First-principles data

Q: What does DFT-LDA give for zinc blende BeS (F4̄3m) (under uniaxial strain of +2.4% in the [111] direction)?
A: The volume per atom is 14.1 A^3/atom.

Task: estimate the DFT (PBEsol) result for Al₂W₃Nb₃ (R32).
Answer: elastic stiffness constant C33 317.4 GPa, elastic stiffness constant C44 118.4 GPa, polycrystalline Poisson's ratio ν (Hill average) 0.300, speed of sound (longitudinal, polycrystalline) 5.508 km s⁻¹, polycrystalline shear wave velocity 2.943 km s⁻¹ and θD from elastic constants 388.1 K

As measured, unstrained Ti2CGe (P63/mmc) has a band gap of 0 eV (a metal, no gap).
Q: What does DFT (PBEsol) give for Ti₂CGe MAX phase (P6₃/mmc) (biaxial ε∥ = +2%, (0001) plane)?
A: The theoretical band-gap energy is 0.00 eV.

Experiment gives Ta2Si (C16, I4/mcm) at ambient pressure a density of 13.5 g/cm³ (calculated from lattice constants). Experiment gives Ta2Si (CuAl2 type, I4/mcm) at ambient pressure a = 6.157, c = 5.04 Å.
Q: What does DFT (PBEsol) give for Ta2Si (I4/mcm) (at 12 GPa)?
A: The cell length a is 6.043 Å, the unit cell dimension c is 4.954 Å, the calculated density is 14.32 g cm⁻³, the mean nearest-neighbour distance is 2.546 Å, the d_min(Ta–first shell) is 2.580 Å and the longest Ta bond length in the first coordination shell is 3.201 Å.